Simulation summary

At the DFT-r2SCAN level, a ThLuSi2(001) slab (No. 15) (remark: on (001), next to Lu, Si and Th) shows a r2SCAN dissociative adsorption energy of N2 (adjacent fragments) of -3.18 eV.